r²SCAN predicts that the (001) orthorhombic ScPdIn₂ surface [No. 63] (film 14.5 angstroms in thickness) has an electron work function of 4.1 eV.

HSE predicts that the (112̄0) rhombohedral Sc₂InS surface [No. 160] (film 7.0 angstroms in thickness) has an electron work function of 2.9 eV.